Computed values

NbSi2 (P6222), Pt migration by the vacancy mechanism, on Si's site, paired with a vacancy of Si by DFT (r2SCAN) (remark: not checked against measurements) -> solute-vacancy binding energy (positive if they attract) 0.52 eV
O vacancy plus H close to the interface between Al2O3 and the (0001) face of GaN, 2.7 Å inside the a-Al2O3 layer, measured from interface 1 with the Ga-face (0001) of GaN by hybrid DFT (HSE06) (remark: one site in one model; includes a wider rearrangement of the stack; a lower structure may be missing; not checked against measurements) -> binding energy (positive if bound) relative to interstitial H 5.1 Å into the amorphous Al2O3 (Fermi level at the CBM of GaN) 0.26 eV
2H-AlN, zirconium-hafnium pair (ZrAl–HfAl), charge 0, spin 1, about Cs symmetry, nucleus: Zr with 5 N at 2.09 to 2.79 Å, part of the defect and with the most spin by PBEsol on HSE06 geometries (remark: hardly checked against measurements for such a metal; the ground state is unsure; much of the isotropic part may be the PAW potential's error; the isotropic part is numerically unsure by about 3 MHz; the orbital term is left out, and may be large; the isotropic part lacks core polarization) -> isotropic ⁹¹Zr hyperfine coupling a 9.61 MHz
TiSi2 (Fddd, #70), self-supporting film (orientation (111), thickness 0.87 nm), axes labelled so that a is shortest and c longest, 14-layer slab, both surfaces Si-terminated, cut plane 0.28 Å above the next Si layer, 4.4 O atoms/nm² in an ordered overlayer on the upper surface by DFT (r2SCAN) (remark: partly reconstructed from the ideal cut) -> height of O above the film's highest atom 1.06 Å, shortest distance from adsorbed O to Si 1.68 Å
HfSiO4 (I4_1/amd, #141), germanium-on-hafnium substitution (GeHf), charge +1, spin 1/2, about C1 symmetry, nucleus: O with 1 Si at 1.61 Å and 2 Hf at 2.11 to 2.24 Å, 2.61 Å from the atom with the most spin by r2SCAN on HSE06 geometries (remark: in a test radical the isotropic part was over 25% off the all-electron value) -> isotropic ¹⁷O hyperfine coupling a -5.37 MHz, axial ¹⁷O hyperfine coupling b (A∥ = a + 2b) -10.0 MHz
amorphous Ga-Zn oxide (Ga:Zn = 2:1), Zn atom (bonded to 4 O; 3.15 Å from the defect) at an O vacancy (charge +2; the missing O was bonded to 2 Ga and 1 Zn; nearest metals Zn at 1.7 Å, Ga at 2.2 Å, Ga at 2.6 Å, Ga at 3.1 Å and Zn at 3.1 Å) by DFT (r2SCAN) (remark: not checked against measurements; a learned potential made the glass; includes a lasting rearrangement of the glass; without the cell's charged background, about 0.2 eV higher per unit of positive charge; with the core hole its sign may differ) -> initial-state Zn 1s binding-energy shift (relative to its element's mean in the defect-free film) 0.20 eV, initial-state Zn 1s binding-energy shift (relative to the same atom without the defect) -0.06 eV
N vacancy close to the GaN(0001)/Al2SiO5 interface, interface 2: N-polar GaN(000-1) against Al2SiO5, site 6.1 Å into GaN with 4 Ga neighbours by hybrid DFT (HSE06) (remark: one site in one model; shallow levels aren't counted) -> stable charge with the Fermi level at the VBM of GaN 3 e, stable charge with the Fermi level at the CBM of GaN 1 e
Ru(0001) with no preadsorbed species, band of the C-O stretch of CO bonded to Ru (mixed with the C-O stretch of CO bonded to W; 2 modes per cell) at the reacting site after the step W(CO)5* → W(CO)4* + CO* (earlier: W(CO)6 dissociates at its bond to CO), cell covering 1.0 square nanometres by r2SCAN+rVV10 (remark: such values missed their lab check in r2SCAN+rVV10; the product may have lower forms) -> harmonic wavenumber (intensity-weighted mean) 2015 cm-1
indium zinc oxide (amorphous, 1 In per 1 Zn), O atom (bonded to 1 In and 2 Zn; 2.72 Å from the defect) at interstitial H (charge -1; as H on metal; nearest metals Zn at 1.6 Å, Zn at 1.7 Å, In at 3.3 Å, Zn at 3.5 Å and In at 3.6 Å) by LAK on r2SCAN geometries (remark: such values missed their lab check; a learned potential made the glass; usually not the lowest form at this charge; the sign means little, as η is near 1) -> quadrupole coupling C_Q of ¹⁷O 4.62 MHz
indium gallium oxide (amorphous, 1 In per 5 Ga), Ga atom (bonded to 4 O; 2.57 Å from the defect) at interstitial H (charge -1; as a hydroxyl; nearest metals Ga at 2.5 Å, Ga at 2.6 Å, Ga at 2.8 Å, Ga at 3.0 Å and Ga at 3.2 Å) by HSE06 on r2SCAN geometries (remark: such values missed their lab check; a learned potential made the glass; metals trap two of the electrons, and in HSE06 such forms are almost never as stable as charge +1; includes a lasting rearrangement of the glass) -> quadrupole coupling C_Q of ⁷¹Ga 24.8 MHz
HfN (Fm-3m, #225), free-standing [110] nanowire (d = 1.05 nm), 24 atoms per unit cell, composition Hf12N12 by PBEsol on rescaled r2SCAN geometries (remark: another spin state competes) -> density of states at the Fermi level 0.186 states/(eV atom)
gaseous W(CO)2(N2), name: dicarbonyl(dinitrogen)tungsten by G0W0@ωB97X-D3(BJ)//ωB97X-D3(BJ) (remark: not checked against measurements) -> binding energy of occupied level 13 (counted from the highest, with levels of like energy grouped) 33.6 eV
AlH(CH3) on Al/Ni-terminated NiAl(110) + 1.2 iPr-dad/nm² precoverage, 1.64 nm² cell, iPr-dad: 1,4-diisopropyl-1,4-diazabutadiene by r2SCAN+rVV10//rev-vdW-DF2 (remark: the same calculation in rev-vdW-DF2 missed its lab check on clean surfaces) -> formation energy (against Al(s) and CH4(g)) -0.63 eV
(Mg, Ge) co-doped layered hexagonal GaN with 12.5% Mg and 12.5% Ge on the cation sites, layers held flat, cell and ions relaxed to zero stress, single Ga36Mg6Ge6N48 SQS cell by DFT (PBEsol) (remark: not checked against measurements) -> energy relative to the wurtzite phase 391.0 meV per formula unit
α-quartz SiO2 (P3_221, #154), sodium-aluminum pair (Na_i–Al_Si), most stable configuration of each charge state by DFT (r2SCAN) (remark: one charge would lose its carrier to a band; not checked against measurements) -> transition level above valence band (+1/0) -0.06 eV, pressure coefficient of the transition level's height above the valence band (+1/0) 11 meV/GPa, pressure coefficient of the transition level's depth below the conduction band (+1/0) 82 meV/GPa
Al(CH3)2Cl(ads) → Al(CH3)2(ads) + Cl(ads) on Al-terminated RuAl(100) at a Cp precoverage of 3.1 nm⁻², 1.61 nm² of surface per periodic cell by harmonic transition-state theory on r2SCAN+rVV10//rev-vdW-DF2 (remark: the same calculation in rev-vdW-DF2 missed its lab check on clean surfaces' barriers; the barrier may be far too high, as the top wasn't joined to the reactant; any barrier to entering the layer is left out; no saddle, as the path falls straight to the products; may be too fast, as any rise to the separated fragments isn't counted) -> log10 of the reaction probability per collision from the gas (300 °C, if the layer doesn't block it) -3.8
ZrC (Fm-3m, #225), silicon diffusing by the vacancy mechanism, substituting for C, as a complex with a vacant C site by DFT (r2SCAN) (remark: not checked against measurements; activation energies built on it missed their lab check) -> migration barrier (in all three dimensions) 2.66 eV, top of the highest hop in which the guest moves (above the lowest guest-vacancy pair) 2.66 eV
SiC (P6_3mc, #186), nitrogen replacing silicon at the carbon-core 30° Shockley partial basal dislocation, 4H polytype, Burgers vector 1/3⟨1-100⟩, line along ⟨11-20⟩, glide plane (0001), core structure: glide set, with its core atoms paired along the line, one defect per 12.3 Å of line by HSE06 on r2SCAN geometries (remark: not checked against measurements) -> most stable charge state (at the core, Fermi level at mid-gap) 0.00 e, most stable charge state (in the bulk, Fermi level at mid-gap) 1 e, transition level above the bulk valence band (+1/0, at the core) 0.93 eV, transition level above the bulk valence band (0/-1, at the core) 2.05 eV, transition level above the bulk valence band (+1/0, in the bulk) 1.83 eV, transition level above the bulk valence band (0/-1, in the bulk) 2.13 eV
TiTaN2 (I4_1/amd, #141), silicon diffusing by the vacancy mechanism, atomically ordered alloy, impurity substituting for nitrogen and paired with a vacant nitrogen site by HSE06 on r2SCAN geometries (remark: not checked against measurements; activation energies built on it missed their lab check) -> upper bound on the migration barrier (in all three dimensions) 2.36 eV
Al3Sc (Pm-3m), Be on Al's site, rich limits set by the pure elements or spontaneous vacancies, ignoring other compounds by optB86b-vdW on r2SCAN geometries (remark: not checked against measurements) -> solution energy (Al-rich, Be from bulk Be) 0.69 eV, solution energy (Sc-rich, Be from bulk Be) 0.05 eV
α-TeO2 (P41212), Fe on Te's site by DFT (r2SCAN) (remark: this charge state isn't settled) -> distance from the Fe atom to its nearest neighbour, O (charge -1) 1.83 Å, displacement of the Fe atom from the lattice site (charge -1) 0.38 Å, distance from the Fe atom to its nearest neighbour, O (charge -2) 1.91 Å, displacement of the Fe atom from the lattice site (charge -2) 0.50 Å
transition state in the aqueous cleavage of the Si-O bond of Si(CH3)2-O in the ring Si(CH3)2O(SiH2O)3 (a cluster model of a low-k organosilicate) by water, 3 further explicit waters, in pure water, direct path with no adduct; at this point: Si-O forms, Si-O breaks and 4 H transfers by ωB97M-V/SMD//B3LYP-D4 -> Si-O Wiberg bond order (bond to the leaving group) 0.36, intrinsic atomic orbital charge on the central Si 1.64 e, intrinsic atomic orbital charge on the leaving O -0.99 e, Si-O Wiberg bond order (forming bond) 0.52
TiN (Fm-3m), (113) surface, unreconstructed, vicinal to Ti-ended (111), lowest-energy edge termination in PBEsol at midway chemical potentials, whose least coordinated atom is N with 3 neighbours, with 1.3 more N atoms per period than the crystal and its terraces would have by DFT (PBEsol) (remark: not checked against measurements) -> surface energy (chemical potentials midway between the pure elements' limits) 2.6 J/m²
gaseous MoCp2Me2, name: bis(cyclopentadienyl)dimethylmolybdenum by ωB97M-V//ωB97X-D3(BJ) -> Mo 4d share of the extra electron's orbital in the relaxed anion 59 %, C 2p share of the extra electron's orbital in the relaxed anion 32 %
reaction Mo(PhEt)2* → Mo(PhEt)* + PhEt* on Mo(110) precovered with 1.1 PhEt per nm², 1.75 nm² cell, PhEt: ethylbenzene by harmonic transition-state theory on r2SCAN+rVV10//rev-vdW-DF2 (remark: the same calculation in rev-vdW-DF2 missed its lab check on clean surfaces' barriers; any barrier to entering the layer is left out; only an estimate, as no saddle converged; may be too fast, as any rise to the separated fragments isn't counted) -> log10 of the reaction probability per collision from the gas (300 °C, if the layer doesn't block it) 0.0
fluorinated monoclinic HfO2(-111), with 18.3 F per nm², after adding 3.1 HF per nm², one impact of a neutral 25 eV Ar atom, incident along the surface normal, on a trajectory passing 1.60 Å from the F atom 2.5 Å below the top and 0.76 Å from the F atom 3.6 Å below the top, substrate at 0 K, at the moment of maximum force on the projectile by r2SCAN+rVV10 on r2SCAN geometries (remark: not checked against measurements; one trajectory, not a mean) -> potential energy (relative to the slab at rest and the projectile far away) 8.83 eV
(110) surface of tungsten with a 2×1 superstructure of oxygen in threefold hollows at half-monolayer coverage, N atom (in C6H18HfN3; bonded to 2 C and Hf, and to W of the surface) of the adsorbed product of the step Hf(NMe2)4 → Hf(NMe2)3* + NMe2*, areal coverage of 0.88 per square nanometer by r2SCAN+rVV10 (remark: the product may have lower forms) -> shortest bond length N-C 1.47 Å, longest bond length N-C 1.48 Å, bond length N-Hf 2.17 Å, bond length N-W (to the surface) 2.41 Å, height above the adsorbate-free surface's top heavy atom 1.4 Å
amorphous Si2N2O with surface concentrations [NH2] = 1.7 nm⁻², [OH] = 3.4 nm⁻² and [NH] = 3.4 nm⁻², etch step (*N)(*O)2Si(NH2) + HCl(g) → (*N)(*O)SiCl(NH2) + *OH (HCl breaking the Si-O back bond), 1.18 nm² slab cell, reaction at the Si with starting bonds of 1.63 and 1.64 Å to O and 1.71 and 1.72 Å to N, of which the 1.63 Å one is cleaved by r2SCAN+rVV10 (remark: one patch of a glass that a learned potential made; one site of one small amorphous model; the saddle covers only a later part of the step; the surface is metastable, as it has a lower form) -> zero-point correction to the transition-state energy (relative to the separated reactants) 0.15 eV
single Hf adatom at a triangular-microfacet step edge (B step) on the (111) face of Rh by transition-state theory on r2SCAN+rVV10 with PBEsol's prefactor (remark: this method missed its lab check on barriers; the slab's magnetism may be an artefact; the prefactor is assumed, and may be tenfold off) -> rate per path of descending the step by exchange (25 °C) 1.3e+08 s⁻¹, rate per path of descending the step by exchange (100 °C) 9e+08 s⁻¹, rate per path of descending the step by exchange (250 °C) 7.9e+09 s⁻¹, rate per path of descending the step by exchange (400 °C) 2.6e+10 s⁻¹
luzonite Ga0.75Al0.25As (P-43m, #215), ruthenium-on-gallium substitution (RuGa), atomically ordered alloy by r2SCAN with HSE06 band edges -> zero phonon line (electron capture at charge +1) 0.88 eV, relaxation energy (electron capture at charge +1) 0.16 eV, mean phonon energy (electron capture at charge +1) 23 meV, lower bound on the Huang Rhys factor (electron capture at charge +1) 7.2, classical barrier to nonradiative capture (electron capture at charge +1) 0.79 eV, emission width at 300 K (electron capture at charge +1) 0.22 eV
initially bare MgO(100), then modified (O replaced by 2 F: 5.7 per nm²), recoil ejection of Mg from the surface, kick along the outward normal to the Mg atom, which has 1 Mg-O and 4 Mg-F bonds to the surface and lies 0.16 Å below the highest atom, 1.41 nm² cell at 0 K, one trajectory after a recoil of 13.44 eV by r2SCAN molecular dynamics -> kinetic energy of the Mg along the normal (at 53.37 fs) 1.87 eV, kinetic energy of the Mg along the normal (at 68.48 fs) 1.32 eV, kinetic energy of the Mg along the normal (at 82.92 fs) 1.08 eV
indium zinc oxide (amorphous, 1 In per 3 Zn), Zn atom (bonded to 4 O at 1.89 to 2.09 Å), pristine, quenched model 7 by r2SCAN with semicore states (remark: such values missed their lab check; a learned potential made the glass) -> quadrupole coupling C_Q of ⁶⁷Zn 25.4 MHz